With transition-state theory on rev-vdW-DF2//r²SCAN+rVV10, we obtain for the reaction O-B(OMe)2* + H2O → O-B(OH)(OMe)* + MeOH (co-reactant's ligand exchange; following O-H* + B(OMe)3 → O-B(OMe)2* + MeOH; the grafted B is bonded to one O of the surface) on low-cristobalite SiO2(101) carrying 4.9 single (Q³) SiOH groups per 100 Å² (1.63 nm² surface cell) (remark: r2SCAN+rVV10 missed its lab check on barriers; a higher saddle may lie on the way; the products lie above the transition state) a log_10 r for barrier crossing from the gas phase (r in s⁻¹ per unoccupied site, p = 1 Torr, T = 100 °C) of 0.7, a log_10 r for barrier crossing from the gas phase (r in s⁻¹ per unoccupied site, p = 1 Torr, T = 200 °C) of 0.7, a log_10 r for barrier crossing from the gas phase (r in s⁻¹ per unoccupied site, p = 1 Torr, T = 300 °C) of 0.7, a log_10 r for barrier crossing from the gas phase (r in s⁻¹ per unoccupied site, p = 1 Torr, T = 400 °C) of 0.6, a log10(k/s⁻¹) from the adsorbed state at 100 °C of 3.1 and a log10(k/s⁻¹) from the adsorbed state at 200 °C of 4.8.